Q: What does TASK give for V_O near the a-La₂O₃/a-SiO₂ interface (2.4 Å into the amorphous La2O3 from interface 1, at a site bonded to 3 La) (remark: one site in one model; a lower structure may be missing; the same calculation in HSE06 missed its lab check)?
A: The trap energy ET − EV for the +2/+1 transition, with respect to the a-La₂O₃ valence band is 2.88 eV.